fluorinated (-111) facet of m-HfO2 (θ_F = 18.3 nm⁻²), surface O atom (bonded to 3 Hf; 4.7 Å below the adsorbate-free surface's top heavy atom; one of 2 alike) beside intact adsorbed AlCl3, coverage 0.76 per nm² by r2SCAN+rVV10 (remark: the surface is metastable, as it has a lower form; a bond of the surface opens) → shortest bond length O-Hf 2.06 Å, longest bond length O-Hf 2.09 Å